First-principles data

With DFT-r2SCAN, we obtain for P substituting for Cu at the coincidence interface of Al-terminated θ-CuAl2(001) with Ta-terminated WC-type TaN(0001) (substituting on the most open Cu site, one solute atom per 1.08 nm², matched at 3:15 surface cells, rotated by 15°, TaN strained by 0.1% and -3.7%) (remark: not checked against measurements; an idealized interface, with no sites tried inside the TaN) a segregation energy from a substitutional site in bulk CuAl2 (negative if bound) of -0.90 eV. With DFT-r2SCAN, we obtain for germanium substituting for aluminum at the Σ5 (310)[001] symmetric tilt grain boundary in θ-CuAl₂ (solute swapped for an Al atom 1.6 Å from the plane of the boundary, one per 0.91 nm² of boundary area) (remark: not checked against measurements) a segregation energy from a substitutional site in bulk CuAl2 (negative if bound) of 0.07 eV.